Computed values

compound, space group, case, functional, workfunction [eV]
Sc3Co2Si4, C2/m, "(010) face, 5.8-Å-thick slab", DFT (LDA), 4.1
Au8Ag, -, "thin film exposing the (110) face, roughly 12 Å in thickness, a {100} face of the cubic parent, outermost gold substituted with copper", DFT-HSE06, 4.0
TaW2Mo, F-43m, "(110) face, 4.5-Å-thick slab", rev-vdW-DF2, 4.7
MgSc3Zn, Cmcm, "(110) face, 9.1-Å-thick slab", EV93, 3.0
TiNiGe2, P4/nmm, "(100) surface, 5.5 Å film", HSE03, 4.5
La2GeS5, Pbam, "(100) face, 11.6-Å-thick slab", r2SCAN+rVV10, 5.7
WTi3Mo2C6, C2/m, "(100) face, 13.7-Å-thick slab", DFT-HSE06, 4.0
Ca6PdBi2, P-62m, "(10-10) face, 14.5-Å-thick slab", DFT-r2SCAN, 2.8
CaScHf2N4, Imma, "(110) face, 11.4-Å-thick slab", DFT-r2SCAN, 1.9
Zr8Sn, -, "thin film exposing the (110) face, roughly 14 Å in thickness, a {100} face of the cubic parent, outermost zirconium substituted with scandium", DFT-PBEsol, 3.4
Sc2SiSe, R-3m, "(11-20) surface, 5.7 Å film", DFT (LDA), 4.2
IrCo5Ni, I4mm, "(100) face, 3.8-Å-thick slab", DFT-HSE06, 4.2